Computed values

Formula, System, Theory, Remark, Result
α-cristobalite SiO₂(101) surface with 4.9 single silanol groups per nm², "band of the symmetric W-F stretch of F bonded to W (one mode per cell) at the reacting site after the step O-SiMe3* + WF6 → O-WF5* + SiMe3F (earlier: SiMe3(NMe2) binds at O-H and loses NMe2 as HNMe2), A_cell = 1.6 nm²", r2SCAN+rVV10, "such values missed their lab check in r2SCAN+rVV10; the product may have lower forms; less sure, as it couples to atoms that were held", harmonic frequency ω 729 cm-1; ω_harm (D in place of H) 726 cm-1
Si(100)-2×1 saturated with one OH and one H per dimer (OH groups aligned on one side of the row), "band of the bend of SiH bonded to three Si (2 modes per cell) at the reacting site before the step O-H* + O-HfCl3* → (O)2HfCl2* + HCl (earlier: HfCl4 binds at O-H and loses Cl as HCl), A_cell = 1.2 nm²", DFT-PBEsol, -, intensity-weighted mean harmonic frequency 573 cm-1